Simulation summary

FePt2Pd6 in C2/m by r2SCAN meta-GGA => Pd-site bond length averaged over the 12 nearest neighbours 2.750 angstrom
monoclinic Rh₆PdCu in C2/m, monoclinic by r2SCAN meta-GGA => Pd-site bond length averaged over the 12 nearest neighbours 2.699 angstrom
monoclinic Pd₆Mn₅Fe in C2/m, monoclinic by DFT (PBEsol) (remark: not the ground state) => Pd-site bond length averaged over the 12 nearest neighbours 2.739 angstrom